Within DFT (PBEsol), LaInF<sub>6</sub> (Fm-3m) (remark: doubtful) is found to have a hole effective mass (harmonic mean over directions) of 1.493 m_0.

WPdPt (Cmcm) (+3.6% biaxial strain in the (100) plane) was studied in HSEsol, where its theoretical band gap equals 0.00 eV.

MgYCu<sub>2</sub> (P6<sub>3</sub>/mmc) was studied in r2SCAN meta-GGA, where its mass per unit volume equals 5.390 g/cc, its average nearest-neighbor distance equals 2.735 Å, its lattice parameter a equals 4.520 Å, its lattice constant c equals 8.370 Å and its average distance from the Y site to its 14 nearest neighbors equals 3.097 Å.

Within DFT-LDA, Cu<sub>2</sub>GeS<sub>2</sub>Se (Imm2) ((001)-plane biaxial strain: -0.5%) is found to have a V/N of 18.8 Å^3/atom.

ScAgCr<sub>2</sub>O<sub>8</sub> (I-4m2) (under an applied pressure of 2.5 GPa) was studied in PET-OMat-S (machine-learned potential), where its V/N equals 12.5 Å^3/atom.

Mo<sub>2</sub>Si<sub>3</sub>C<sub>5</sub> (R3m) was studied in HSE06 hybrid DFT, where its formation energy per atom equals 0.12 eV atom⁻¹.

CaZrPt2Sn (I-4m2) was studied in PET-OMat-S (machine-learned potential) (remark: without LO-TO splitting), where its highest phonon wavenumber at q = 0 (without LO–TO splitting) equals 197 cm^-1.

Within HSE06 hybrid DFT, MgY<sub>2</sub>O<sub>4</sub> (Imma) is found to have a minimum optical phonon frequency ω<sub>min</sub> at the Γ point (imaginary modes negative) of 103.3 cm^-1.

In<sub>2</sub>Al<sub>3</sub>As<sub>2</sub>Sb<sub>3</sub> (Imm2) (in the unit cell of In<sub>2</sub>Ga<sub>3</sub>As<sub>2</sub>Sb<sub>3</sub>) was studied in DFT-LDA, where its theoretical direct gap E<sub>g</sub>,dir equals 0.413 eV.

Within HSE06 hybrid DFT, CaCdAl<sub>8</sub>O<sub>14</sub> (C2) is found to have a theoretical band gap of 5.20 eV.

Within PET-MAD-S 1.6 (machine-learned potential), spinel Mg<sub>2</sub>SiO<sub>4</sub> (+3% [111] uniaxial strain, lateral dimensions fixed) is found to have an E<sub>strain</sub> of 9.250 meV/atom and a uniaxial stress (+ tensile, − compressive) of 10.30 GPa.

Within HSE06 hybrid DFT, HfZr2C3 (P3m1) (+1.6% biaxial strain in the (0001) plane) (remark: without LO-TO splitting) is found to have a highest phonon wavenumber at q = 0 (without LO–TO splitting) of 675 cm^-1.